DFT results

With SevenNet-0 (machine-learned potential), we obtain for gallium-I (-3.6% biaxial strain in the (001) plane) (remark: doubtful: it relaxed to a cell whose proportions differ from the given one's by over 8%) an E$_{strain}$ of 6.433 meV/atom and an average in-plane normal stress (+ tensile, − compressive) of -1.482 GPa. Calculations on HfZr$_{2}$N$_{3}$ (C2/m) (-3% uniaxial strain along [001], other dimensions held) with SevenNet-0 (machine-learned potential) yield an E$_{strain}$ of 14.09 meV/atom and a stress along the uniaxial loading direction (positive for tension) of -12.85 GPa.